{"formula": "Al12CoNi2", "sg": "C2/m", "xc": "r2SCAN-L", "remark": "doubtful: it includes the strain energy of another functional's geometry", "mixing enthalpy with respect to Cmmm Al4Co and Cmmm Al4Ni [meV per atom]": 49.44}